{"compound": "cubic diamond (C)", "system": "substitutional O (O_C), +1 charge state with 1 unpaired e⁻", "method": "DFT (r2SCAN)", "on-site IFC of O (softest axis) [eV/Å²]": 21.3, "on-site IFC of O (intermediate axis) [eV/Å²]": 25.3, "on-site spring constant k_max of oxygen in the direction of greatest stiffness [eV/Å²]": 25.3}